Computed values

Task: estimate the DFT-HSE06 result for the titanium-fluorine pair (Ti(Hf)–F(O)) in baddeleyite-type hafnia (charge -1, spin 1, on the O site with 3 Hf at a mean 2.08 Å, about C1 symmetry, nucleus: O with 3 Hf at 2.09 to 2.18 Å and 1 Ti at 2.21 Å, 2.21 Å from the atom with the most spin).
Answer: net p spin on the atom (in its PAW sphere) 0.002 electrons

Q: What does DFT-HSE06 give for the sodium-boron pair (Na(i)–B(Si)) in alpha-quartz silicon dioxide (charge -1, spin 1/2, about C1 symmetry, nucleus: O with 2 Si at 1.60 to 1.72 Å and 1 Na at 2.16 Å, 1.72 Å from the atom with the most spin) (remark: this charge is never the stable one)?
A: The net p spin on the atom (in its PAW sphere) is 0.004 electrons.